r²SCAN on HSE06 geometries gives a defect pair of Nb at the Hf position and Zr at the Hf position in monoclinic HfO2 (charge -1, spin 1, about C1 symmetry, nucleus: O with 1 Zr at 1.99 Å, 1 Hf at 2.07 Å and 1 Nb at 2.12 Å, 2.12 Å from the atom with the most spin) a quadrupolar coupling constant χ of oxygen-17 of -1.27 MHz and an integrated spin magnetization in the atom's Voronoi volume of 0.071 electrons.
r2SCAN predicts that In at the P position in MoP in No. 187 has a q_Bader(In) of 0.08 e, a magnetic moment on the In atom of 0 μB, a relaxation volume of 9.5 Å3, a nearest In–Mo separation of 2.61 Å and a nearest In–P separation of 3.12 Å.
LAK ΔSCF on r²SCAN geometries gives a Ga atom (with a share of the trapped electrons; neighbours O at 1.86, 1.86 and 1.95 Å; nearest metal In at 2.59 Å; 3.9 Å from the defect) at interstitial H (charge -1; as a hydroxyl; nearest metals Ga at 2.5 Å, Zn at 2.5 Å, Ga at 2.5 Å, Ga at 2.5 Å and Ga at 2.7 Å) in amorphous InGaZnO_x (In/Ga/Zn molar ratio 1/4/1) (remark: not checked against measurements; a learned potential made the glass; metals trap two of the electrons, and in HSE06 such forms are almost never as stable as charge +1; includes a lasting rearrangement of the glass; without the cell's charged background, about 0.2 eV higher per unit of positive charge) a gallium 2p core-level binding energy minus its mean value in the film without defects of -0.29 eV.
rev-vdW-DF2//r²SCAN+rVV10 predicts that the reaction O-AlMe2* + H2O2 → O-AlMe(OOH)* + CH4 (co-reactant's ligand exchange; following O-H* + AlMe3 → O-AlMe2* + CH4; the grafted Al is bonded to one O and one OH of the surface) on hydroxylated α-cristobalite SiO2(101) (single silanols, 4.9 OH/nm²) (periodic cell with a 1.63 nm² cross section) (remark: not checked against measurements) has an energy change on reactant adsorption (adsorbed minus separated) of -0.82 eV, a ΔE_rxn (separated reactants → separated products) of -1.32 eV, a ΔE from infinitely separated reactants to infinitely separated products for the best of the sites tested of -1.77 eV and a net energy change for adsorption plus surface reaction, starting from separated reactants and excluding product desorption of -1.14 eV.